Simulation summary

Formula, System, Method, Remark, Reactive adsorption energy from the gas (negative if exothermic) [eV]
CF2 adsorbed at the bare (001) face of monoclinic ZrO2, "coverage 0.93 per nm², reacted: split into CF (on O and Zr) and F (on Zr), 1 C-F bond opened", RPBE-D3//r²SCAN+rVV10, "not checked against measurements; the surface is metastable, as it has a lower form; other products may be lower", -3.55
trimethylindium on clean Nb(110), "coverage 0.81 per nm², reacted: split into InCH3 (on Nb) and 2 × CH3 (on Nb), 2 In-C bonds opened", vdW-DF2, the same calculation in r2SCAN+rVV10 missed its lab check; other products may be lower, -2.92
ethanethiol adsorbed on clean Ru(10-10), "coverage 1.09 per nm², reacted: split into C2H5S (on Ru) and H (on Ru), 1 S-H bond opened", r²SCAN+rVV10, this method missed its lab check; other products may be lower, -3.18
InMe3 adsorbed on bare amorphous Al2O3, "coverage 0.90 per nm², reacted: split into InC2H6 (on O) and CH3 (on Al), 1 In-C bond opened", rev-vdW-DF2//r²SCAN+rVV10, "not checked against measurements; one small patch, and a learned potential made the glass; other products may be lower", -2.13
ZnEt2 adsorbed on β-Si3N4(0001) with 6.0 Cl and 6.0 NH per nm², "coverage 0.67 per nm², reacted: split into ZnC2H5Cl (with Cl from the surface, unbound) and C2H5 (on Si), 1 Zn-C bond opened", r²SCAN+rVV10, not checked against measurements; other products may be lower, -1.19
"Zr(NMe2)4 adsorbed on hydroxylated β-Ga2O3(010), with 5.8 terminal OH and 5.8 bridging OH per nm²", "coverage 0.73 per nm², reacted: ZrC8H26N4 (with H2 from the surface, on O)", ωB97M-V//r²SCAN+rVV10, not checked against measurements; other products may be lower, -3.56
"Zr(NMe2)4 adsorbed on Si0.5Ge0.5(100)-(2×1), with one Cl on each dimer atom", "coverage 0.82 per nm², reacted: split into ZrC6H18N3Cl (with Cl from the surface, unbound) and C2H6N (on Si), 1 Zr-N bond opened", RPBE-D3//r²SCAN+rVV10, not checked against measurements; one random arrangement of the alloy; other products may be lower, -1.46
SiH2Cl2 adsorbate on the clean (110) surface of copper, "coverage 0.93 per nm², reacted: split into SiH2Cl (on Cu) and Cl (on Cu), 1 Si-Cl bond opened", rev-vdW-DF2, the same calculation in r2SCAN+rVV10 missed its lab check; other products may be lower, -1.55
"HBr adsorbed on bare WC(0001), ending in W", "coverage 1.14 per nm², reacted: split into Br (on W) and H (on W), 1 Br-H bond opened", r²SCAN+rVV10, this method missed its lab check; other products may be lower, -3.82
hexafluorobutadiene adsorbed on the clean aluminum (111) surface, "coverage 0.91 per nm², reacted: split into 2 × F (on Al) and C4F4 (on Al), 2 C-F bonds opened", rev-vdW-DF2, the same calculation in r2SCAN+rVV10 missed its lab check; other products may be lower, -5.06
"hexafluoroacetylacetone (enol) adsorbed on GaN(0001), with OH on three in four of the top Ga atoms and H2O on the rest", "coverage 0.95 per nm², reacted: split into C5HO2F6 (unbound) and H (on O), 1 O-H bond opened", HSE06-D3//r²SCAN+rVV10, "not checked against measurements; the slab has an unscreened polarization field; the surface is metastable, as it has a lower form; other products may be lower", -0.95
"OH adsorbed on GaAs(110), with one OH on each top Ga and one H on each top As", "coverage 0.74 per nm², reacted: OH2 (with H from the surface, unbound)", RPBE-D3//r²SCAN+rVV10, "not checked against measurements; the surface is metastable, as it has a lower form; other products may be lower", -2.69